According to r2SCAN+rVV10, La3RuBi in Pm has a net moment of 0.00 μB/atom.

At the r2SCAN+rVV10 level, Ba3Ce2UAs6 in C2/m shows a net moment of 0.00 μB/atom.

At the r2SCAN+rVV10 level, Tl2U2HfSe6 in C2/m shows a net moment of 0.55 μB/atom.

At the r2SCAN+rVV10 level, K3Ce2VS6 in C2/m shows a net moment of 0.33 μB/atom.